DFT results

Ca₁₇CuMo₅O₃₆Re (space group #1), gap: HSE06; the Bethe-Salpeter equation (on r²SCAN's bands); binding energy of the lowest singlet exciton by the Bethe-Salpeter equation: 0.742 eV; height of the lowest singlet exciton above the lowest triplet: 275.6 meV
BBe₆Cl₃F₁₂ (space group #160), gap: G0W0; the Bethe-Salpeter equation (on r²SCAN's bands); binding energy of the lowest singlet exciton by the Bethe-Salpeter equation: 4.038 eV; height of the first bright exciton above the lowest singlet: 1489 meV; separation of the lowest singlet from the first that isn't dark: 1489 meV; total oscillator strength of the first bright exciton: 1.19 per nm³; best-polarised oscillator strength of the first bright exciton: 1.8 per nm³; height of the lowest singlet exciton above the lowest triplet: 193.8 meV
F₁₂InNa₃Zn₄ (space group #146), gap: G0W0; the Bethe-Salpeter equation (on r²SCAN's bands); binding energy of the lowest singlet exciton by the Bethe-Salpeter equation: 1.271 eV; height of the first bright exciton above the lowest singlet: 0.000 meV; separation of the lowest singlet from the first that isn't dark: 0.000 meV; total oscillator strength of the first bright exciton: 1.73 per nm³; best-polarised oscillator strength of the first bright exciton: 5.2 per nm³; height of the lowest singlet exciton above the lowest triplet: 986.0 meV
Zn₃(BO₃)₂ (zinc orthoborate) (space group #161); the Bethe-Salpeter equation (on r²SCAN's bands); binding energy of the lowest singlet exciton by the Bethe-Salpeter equation: 0.479 eV; separation of the lowest singlet from the first that isn't dark: 479 meV
Tl₃VO₄ (thallium(I) orthovanadate) (space group #173), gap: HSE06; the Bethe-Salpeter equation (on r²SCAN's bands); binding energy of the lowest singlet exciton by the Bethe-Salpeter equation: 0.787 eV; height of the first bright exciton above the lowest singlet: 4 meV; separation of the lowest singlet from the first that isn't dark: 4 meV; height of the lowest singlet exciton above the lowest triplet: 215.6 meV
Br₂Cs₂HfI₄ (space group #44), gap: G0W0; the Bethe-Salpeter equation (on r²SCAN's bands); binding energy of the lowest singlet exciton by the Bethe-Salpeter equation: 0.912 eV; height of the first bright exciton above the lowest singlet: 82 meV; separation of the lowest singlet from the first that isn't dark: 0.000 meV; total oscillator strength of the first bright exciton: 0.16 per nm³; best-polarised oscillator strength of the first bright exciton: 0.5 per nm³; height of the lowest singlet exciton above the lowest triplet: 158.6 meV
Bi₁₂O₂₄PtRuY₂ (space group #148), gap: HSE06; the Bethe-Salpeter equation (on r²SCAN's bands); binding energy of the lowest singlet exciton by the Bethe-Salpeter equation: 0.394 eV
K₂N₂O₅ (space group #1), gap: G0W0; the Bethe-Salpeter equation (on r²SCAN's bands); binding energy of the lowest singlet exciton by the Bethe-Salpeter equation: 4.532 eV; height of the first bright exciton above the lowest singlet: 3097 meV; separation of the lowest singlet from the first that isn't dark: 0.000 meV; total oscillator strength of the first bright exciton: 0.22 per nm³; best-polarised oscillator strength of the first bright exciton: 0.6 per nm³; height of the lowest singlet exciton above the lowest triplet: 1079.1 meV
NaAlO₂ (sodium aluminate) (space group #8), gap: HSE06; the Bethe-Salpeter equation (on r²SCAN's bands); binding energy of the lowest singlet exciton by the Bethe-Salpeter equation: 0.847 eV; height of the first bright exciton above the lowest singlet: 626 meV; separation of the lowest singlet from the first that isn't dark: 0.000 meV; height of the lowest singlet exciton above the lowest triplet: 142.8 meV
K₃AgMg₄(AsO₄)₂(PO₄)₂·4H₂O (space group #1), gap: G0W0; the Bethe-Salpeter equation (on r²SCAN's bands); binding energy of the lowest singlet exciton by the Bethe-Salpeter equation: 2.421 eV; height of the lowest singlet exciton above the lowest triplet: 598.9 meV